Calculated properties

| compound | case | theory | remark | overall reaction energy per atom removed [eV] |
|---|---|---|---|---|
| fluorinated monoclinic ZrO₂(1̄11) surface at a F coverage of 18.0 nm⁻² | reaction Zr* + 4 F* + 4 Hacac(g) → Zr vacancy + Zr(acac)4(g) + 4 HF(g) at a top Zr atom (originally bonded to 6 F; already out on the surface, 6.4 Å from its lattice site), on a reconstructed surface, cell area 1.33 nm² | ωB97M-V//r2SCAN+rVV10 | r2SCAN+rVV10 missed its lab check on which materials etch; the surface has many rebuilt forms, and lower ones may exist; the surface is metastable, as it has a lower form | 2.27 |
| LaCl₃(101̄0) | reaction La* + 3 Cl* + 3 CH3COOH(g) → La vacancy + La(CH3COO)3(g) + 3 HCl(g) at a top La atom (originally bonded to 8 Cl), surface unit cell of 1.96 nm² | rev-vdW-DF2//r2SCAN+rVV10 | r2SCAN+rVV10 missed its lab check on which materials etch | 4.03 |